Simulation summary

trimethyl indium adsorbed on the bare (110) facet of GaSb, coverage 0.63 per nm², reacted: split into InC2H6 (on Sb) and CH3 (on Ga), 1 In-C bond opened by r2SCAN+rVV10 → shortest In-Sb bond length between adsorbate and surface 2.82 Å, shortest C-Ga bond length between adsorbate and surface 1.98 Å